Within evGW0 from r²SCAN, wurtzite-derived Mg2N3Sb is found to have a smallest direct gap from eigenvalue self-consistent GW0 of 3.31 eV.